DFT results

Q: What does PBEsol on rescaled r²SCAN geometries give for a free-standing 1.78 nm thick (10-10) film of Ta₂N (space group P-3m1) (20 atomic layers, both faces Ta-terminated and cut 0.89 Å above the next Ta layer) (remark: this method missed its lab check on elements' work functions)?
A: The work function is 4.30 eV.

Q: What does r²SCAN with semicore states give for an O atom (bonded to 3 In and 1 Zn at 2.03 to 2.24 Å) in amorphous In-Zn oxide (In:Zn = 1:2) (defect-free, quenched sample 3) (remark: such values missed their lab check; a learned potential made the glass)?
A: The quadrupole coupling C_Q of ¹⁷O is -2.60 MHz.

Task: estimate the r2SCAN result for P at the Σ11 (332)[1-10] symmetric tilt grain boundary in fcc Cu (substituting for Cu 1.1 Å from the boundary plane, one solute atom per 1.20 nm²) (remark: this method missed its lab check).
Answer: segregation energy from a substitutional site in bulk Cu (negative if bound) -0.39 eV

Task: estimate the HSE06 result for an Au-on-Cd substitution in wurtzite CdSe (space group P6₃mc).
Answer: distance from the Au atom to its nearest neighbour, Se (charge -1) 2.60 Å and displacement of the Au atom from the lattice site (charge -1) 0.06 Å

Task: estimate the r²SCAN on r²SCAN+rVV10 geometries result for a C atom (bonded to 2 H, C and Zn) of intact adsorbed ZnEt2 on amorphous HfO₂ with 6.7 F atoms/nm² (coverage 0.84 per nm²) (remark: one small patch, and a learned potential made the glass; the surface is metastable, as it has a lower form; a bond of the surface opens).
Answer: Bader charge of C (ground state) -0.33 e, Bader charge of C (with the core hole, counting its charge) -1.16 e and adsorbate's gain of Bader electrons with the core hole (which overstates the charge transfer) 0.15

Task: estimate the r²SCAN+rVV10 result for an O vacancy near the interface of monoclinic HfO₂ with its (001) face on amorphous SiO₂ (2.2 Å into the amorphous SiO2 from interface 1, total charge 0, reaction: among the atoms of Si-Si + HCl, a step that breaks Si-Si and Cl-H and forms Hf-Cl, Hf-O, Si-Cl, Si-O and Si-H) (remark: one path at one site in one model; a more direct path may be much lower; HSE06 and r2SCAN have different tops; r2SCAN's zero-point terms may not suit the hybrids; not checked against measurements).
Answer: energy of the transition state relative to the neutral site alone and HCl in the gas 0.81 eV

Task: estimate the DD-PBE0 on HSE06 geometries result for a Ge-on-Al substitution adjacent to a vacancy on the N sublattice in wurtzite AlN (space group P6₃mc) (charge +1, spin 1/2, about Cs symmetry, nucleus: N with 3 Al at 1.90 to 1.92 Å and 1 Ge at 1.93 Å, 1.93 Å from the atom with the most spin, mean of 2 alike).
Answer: isotropic ¹⁴N hyperfine coupling a 14.4 MHz, axial ¹⁴N hyperfine coupling b (A∥ = a + 2b) 2.57 MHz, quadrupole coupling eQVzz/h of ¹⁴N 1.79 MHz and net spin on the atom (in its Voronoi cell) 0.049 electrons

Q: What does ωB97M-V/C-PCM//B3LYP-D4 give for the aqueous cleavage of the Si-O bond of SiF-O at a corner of the cube Si8O12, whose other corners bear H (a cluster model of SiO2) by water (3 further explicit waters, in pure water, associative path) (remark: this method missed its lab check)?
A: The Gibbs energy of the reactant complex relative to the separated reactants (25 °C) is 28.3 kJ/mol, the Gibbs energy of the intermediate relative to the separated reactants (adduct, 25 °C) is 53.9 kJ/mol, the Gibbs energy of the second transition state relative to the separated reactants (Si-O breaks and 2 H transfers, 25 °C) is 70.4 kJ/mol and the Gibbs energy of the product complex relative to the separated reactants (25 °C) is 18.9 kJ/mol.

Task: estimate the RPBE + harmonic transition-state theory on rescaled r²SCAN geometries and vibrations result for migration of the N interstitial in Ni₂Al₃ (space group P-3m1) (in the fastest direction, within the (001) plane, under 1 bar each of NH3 and H2, as if the solution stayed dilute and no compound formed) (remark: not checked against measurements; the lowest interstitial has a host atom off its site, which may take a high barrier to reach; in the undisturbed crystal it would dissolve less, bind to vacancies more strongly and perhaps move faster; the barrier within one plane is at rougher settings; one hop wasn't confirmed by a DFT saddle, so a barrier may be higher; reaching this path from the most stable site may cost more).
Answer: log10 of the permeability in atoms/(m s) (100 °C) -5.9, log10 of the permeability in atoms/(m s) (400 °C) 7.0 and log10 of the permeability in atoms/(m s) (800 °C) 13.2

Q: What does r2SCAN give for interstitial H near the interface of GeO2 on Ge(110) (1.8 Å into the amorphous GeO2 from interface 2, bonded to 1 O at charge +1, bonded to 1 O at charge -1) (remark: one site in one model; one charge is only metastable; the H stays a proton, with its electrons on the stack's own atoms; its depth differs with its charge; the same calculation in HSE06 missed its lab check)?
A: The transition level above valence band of Ge (+1/0) is 0.71 eV and the transition level above valence band of Ge (+1/-1) is 0.52 eV.

Q: What does PBEsol give for diffusion of the interstitial N along the (103)[010] symmetric tilt grain boundary in C11b MoSi2 (remark: not checked against measurements)?
A: The segregation energy from the same defect in bulk MoSi2 (negative if bound) is -1.21 eV.

Task: estimate the HSE06 on r²SCAN geometries result for Au on B's site at the As core of the 30° Shockley partial in BAs (space group F-43m) (Burgers vector 1/6⟨112⟩, line along ⟨110⟩, glide plane (111), core structure: glide set, with its core atoms paired along the line, one defect per 13.5 Å of line) (remark: the same calculation in r2SCAN missed its lab check in Si).
Answer: binding energy to the dislocation (positive if they attract, Fermi level 0.12 eV above the valence band) 2.15 eV and binding energy to the dislocation (positive if they attract, Fermi level 1.16 eV above the valence band) 2.20 eV

Task: estimate the r2SCAN result for O at an interstitial site adjacent to a vacancy on the Mo sublattice in Al₈Mo₃ (space group C2/m) (vacancy on the 4i Mo site, cell with β = 101°) (remark: not checked against measurements).
Answer: formation energy relative to that of O's most stable site (extreme Al-rich limit, where a native defect costs no energy) 0.29 eV, formation energy relative to that of O's most stable site (extreme Mo-rich limit, where a native defect costs no energy) 1.55 eV and formation energy relative to that of O's most stable site (chemical potentials midway between their two extremes) 0.29 eV

Task: estimate the harmonic transition-state theory on r²SCAN+rVV10//rev-vdW-DF2 result for the SiCl₂SiCl₃–Cl bond-breaking step Si₂Cl₆* → SiCl₂SiCl₃* + Cl* on Si-terminated NbSi₂(10-12) with 3.9 CH₃O nm⁻² preadsorbed (1.53 nm² cell) (remark: the same calculation in rev-vdW-DF2 missed its lab check on clean surfaces' barriers; the layer rearranges into a higher form than its reference, and a lower one may exist; any barrier to entering the layer is left out; may be too fast, as any rise to the separated fragments isn't counted).
Answer: log10 of the reaction probability per collision from the gas (300 °C, if the layer doesn't block it) -4.4

Task: estimate the PBEsol result for monoclinic (P21/c) HfO2 with Sc on 6.25% of the cation sites and compensating vacancies on 1.56% of the O sites (clamped to the polar phase's (001) plane at -1% biaxial strain, in its own lowest orientation, one quasi-random Hf30Sc2O63 cell) (remark: not checked against measurements).
Answer: energy relative to the polar Pca21 film -50.0 meV per formula unit

Q: What does PBEsol on HSE06 geometries give for a S-on-O substitution adjacent to a vacancy on the Zn sublattice in zincite (ZnO) (charge -1, spin 1/2, about Cs symmetry, nucleus: O with 4 Zn at 1.96 to 1.99 Å, 3.59 Å from the atom with the most spin, mean of 2 alike) (remark: this charge is never the stable one)?
A: The isotropic ¹⁷O hyperfine coupling a is -2.56 MHz, the axial ¹⁷O hyperfine coupling b (A∥ = a + 2b) is -4.25 MHz, the quadrupole coupling eQVzz/h of ¹⁷O is -0.46 MHz and the net spin on the atom (in its Voronoi cell) is 0.026 electrons.

Task: estimate the rev-vdW-DF2 result for COOH* on C₂H₅-precovered Ru(0001), 4.9 C₂H₅ nm⁻² (1.02 nm² cell) (remark: the layer has a lower arrangement that the search missed; the search may have missed a lower arrangement of the layer).
Answer: shortest bond from adsorbate O to surface Ru 2.19 Å, shortest bond from adsorbate C to surface Ru 2.03 Å, longest O-C bond length within the adsorbate 1.36 Å and O-H bond length within the adsorbate 0.98 Å

Task: estimate the r2SCAN result for Cu on Pd's site in Pd2Si (space group P-62m) (the lowest of the inequivalent sites, rich limits set by the pure elements or spontaneous vacancies, ignoring other compounds) (remark: not checked against measurements).
Answer: solution energy (Pd-rich, Cu from bulk Cu) 0.87 eV and solution energy (Si-rich, Cu from bulk Cu) -0.17 eV

Task: estimate the r2SCAN result for a Mg-on-Si substitution adjacent to a vacancy on the O sublattice in low quartz (SiO₂) (net spin 0 μB at charge 0 and 1 μB at charge -1, in a metastable form at charge -1) (remark: one vibration describes it poorly; from an extrapolated curve; such barriers missed their lab check, and real ones can be far lower).
Answer: classical capture barrier from the configuration-coordinate curves (electron capture at charge 0) 0.27 eV and Marcus capture barrier (electron capture at charge 0) 0.08 eV

Task: estimate the PBEsol on HSE06 geometries result for a Mn-on-Ga substitution adjacent to interstitial N in wurtzite GaN (space group P6₃mc) (charge +1, spin 2, about Cs symmetry, nucleus: Ga with 4 N at 1.89 to 1.91 Å, 3.54 Å from the atom with the most spin) (remark: a state with opposed spins is lower; not HSE06's ground state).
Answer: quadrupole coupling eQVzz/h of ⁶⁹Ga 32.8 MHz and net spin on the atom (in its Voronoi cell) -0.002 electrons

Task: estimate the harmonic transition-state theory on r²SCAN+rVV10//rev-vdW-DF2 result for the reaction TaF* → Ta* + F* on Al-terminated Al3Ta(110) precovered with 9.3 C per nm² (1.4 nm² cell) (remark: the same calculation in rev-vdW-DF2 missed its lab check on clean surfaces' barriers; the surface itself rearranges; the layer rearranges into a lower form than its reference; the layer has a lower arrangement that the search missed; the barrier may be too high, as the path starts above the reactants' lowest state; the saddle has no imaginary mode on a rigid slab; counts from the reactant's rearranged layer; the top may be too high, as its layer is in a higher form than the reactant's; the search may have missed a lower arrangement of the layer; may include a further rebuilding of the surface; the barrier may be too low, as DFT didn't follow the whole path).
Answer: log10 of the backward rate constant in s⁻¹ (300 °C, per site at unit coverages) -12.9

Task: estimate the HSE06 band edges on the r²SCAN+rVV10 line-up result for a shorted capacitor of tetragonal (P42/nmc) Hf0.5Zr0.5O2 (100) between O-ended IrO2(100) electrodes (8 cation planes thick, ordered alloy, clamped to the polar phase's lattice, pseudocubic indices, fourfold axis in the plane along the polar phase's long axis, rutile IrO2 strained to fit the film, abrupt single-domain model) (remark: this method missed its lab check; an electrode reconstructed).
Answer: electron barrier (mean of both interfaces) 3.10 eV and hole barrier (mean of both interfaces) 2.75 eV

Task: estimate the harmonic transition-state theory on rev-vdW-DF2 result for H-H bond scission in adsorbed H₂ to give 2 H* on Ir(111) precovered by 5.8 I nm⁻² (1.03 nm² cell) (remark: this method missed its lab check on clean surfaces' barriers; no saddle, as the path falls straight to the products).
Answer: log10 of the backward rate constant in s⁻¹ (300 °C, per site at unit coverages) 5.9 and log10 of the reaction probability per collision from the gas (300 °C, if the layer doesn't block it) -1.0

Q: What does r²SCAN+rVV10 give for an individual magnesium adatom on the surface of monolayer 1T-SnS₂ (including any reaction with the surface) (remark: this method missed its lab check; it reacts with the surface, and a lower structure may well be missing)?
A: The binding energy against the free atom (positive if bound) is 2.36 eV.